Simulation summary

In$_{3}$Al$_{3}$As$_{5}$Sb in P3m1
functional: PET-MAD-S 1.6 (machine-learned potential)
remark: without LO-TO splitting
top optical phonon: 374 cm-1

Li$_{2}$CaMgCl$_{6}$ in R3
functional: DFT-PBEsol
remark: without LO-TO splitting
top optical phonon: 316 cm-1

TiW$_{2}$Mo$_{3}$Co$_{7}$ in R3m
functional: PET-OMat-S (machine-learned potential)
remark: without LO-TO splitting
top optical phonon: 372 cm-1

YPt$_{2}$B$_{2}$ in Fddd
functional: DFT-PBEsol
remark: without LO-TO splitting
top optical phonon: 799 cm-1

FeGaAl in I4mm
functional: DFT-PBEsol
remark: without LO-TO splitting
top optical phonon: 377 cm-1

TaCuSi in P6$_{3}$/mmc
functional: SevenNet-0 (machine-learned potential)
remark: without LO-TO splitting
top optical phonon: 403 cm-1

K$_{5}$CuP$_{2}$ in R-3m
functional: PET-OMat-S (machine-learned potential)
remark: without LO-TO splitting
top optical phonon: 317 cm-1

CrAlF$_{6}$ in Fm-3m
functional: MACE-MPA-0 (machine-learned potential)
remark: without LO-TO splitting
top optical phonon: 656 cm-1

Ni6AlGaSi4 in P6/mmm
functional: DFT-PBEsol
remark: without LO-TO splitting
top optical phonon: 458 cm-1

ScTaO4 in Cmmm
functional: rSCAN
remark: without LO-TO splitting
top optical phonon: 831 cm-1

MnCo$_{4}$MgAl$_{2}$ in Pmmm
functional: DFT-PBEsol
remark: without LO-TO splitting
top optical phonon: 413 cm-1

Pt$_{4}$AgPdSi$_{2}$ in Cm
functional: PET-OMAD-S (machine-learned potential)
remark: without LO-TO splitting
top optical phonon: 363 cm-1

Zr$_{4}$SnC$_{2}$Se in P-6m2
functional: SevenNet-l3i5 (machine-learned potential)
remark: without LO-TO splitting
top optical phonon: 556 cm-1

W$_{2}$IrCo$_{2}$Si$_{4}$ in P3m1
functional: DFT-PBEsol
remark: without LO-TO splitting
top optical phonon: 368 cm-1

Cd$_{4}$N$_{3}$ in I4/mmm
functional: SevenNet-l3i5 (machine-learned potential)
remark: without LO-TO splitting
top optical phonon: 419 cm-1

copper(II) hexafluorozirconate in I4/m
functional: DFT-PBEsol
remark: without LO-TO splitting
top optical phonon: 649 cm-1

TaCoNi2 in P4/mmm
functional: SevenNet-l3i5 (machine-learned potential)
remark: without LO-TO splitting
top optical phonon: 282 cm-1

Na2PdF3Cl in Amm2
functional: DFT-PBEsol
remark: without LO-TO splitting
top optical phonon: 521 cm-1

CaY2GaO in P4/mmm
functional: DFT-PBEsol
remark: without LO-TO splitting
top optical phonon: 433 cm-1

nickel orthotitanate in Fd-3m
functional: MACE-MPA-0 (machine-learned potential)
remark: without LO-TO splitting
top optical phonon: 726 cm-1

MgCu2-type PuAl$_{2}$
functional: DFT-r2SCAN
remark: not the ground state; doubtful; without LO-TO splitting
top optical phonon: 402 cm-1

Pb$_{2}$TcO$_{4}$ in I4/mmm
functional: MACE-MPA-0 (machine-learned potential)
remark: without LO-TO splitting
top optical phonon: 530 cm-1

VNi5As in P4/mmm
functional: PET-OMat-S (machine-learned potential)
remark: without LO-TO splitting
top optical phonon: 292 cm-1

Ta$_{4}$Pd in I4/m
functional: DFT-PBEsol
remark: without LO-TO splitting
top optical phonon: 184 cm-1

GeBi$_{2}$S$_{4}$ in I-4m2
functional: SevenNet-l3i5 (machine-learned potential)
remark: without LO-TO splitting
top optical phonon: 214 cm-1

K$_{3}$BSb$_{2}$ in C2/c
functional: PET-MAD-S 1.6 (machine-learned potential)
remark: without LO-TO splitting
top optical phonon: 902 cm-1

Pt5PbGe in P4/mmm
functional: PET-OMAD-S (machine-learned potential)
remark: without LO-TO splitting
top optical phonon: 240 cm-1

NaMgSb in P4/nmm, +2% axial strain in the [110] direction
functional: DFT-PBEsol
remark: without LO-TO splitting
top optical phonon: 277 cm-1

PbZnTe$_{2}$ in R3m, +2% biaxial strain parallel to (0001), zero out-of-plane strain
functional: DFT (LDA)
remark: without LO-TO splitting
top optical phonon: 201 cm-1

Cd$_{7}$Al in Fm-3m
functional: DFT-PBEsol
remark: without LO-TO splitting
top optical phonon: 194 cm-1

Hf3Rh2PdAl3 in P-62m
functional: PET-OMat-S (machine-learned potential)
remark: without LO-TO splitting
top optical phonon: 316 cm-1

MgGaAlSe$_{3}$Te in P1
functional: DFT-PBEsol
remark: without LO-TO splitting
top optical phonon: 354 cm-1